Calculated properties

NbNi (space group Pmma) by PET-OMat-S (machine-learned potential) -> atomic volume 14 Å3/atom
Na4InBr5 (space group I4/m) by r2SCAN meta-GGA -> atomic volume 29 Å3/atom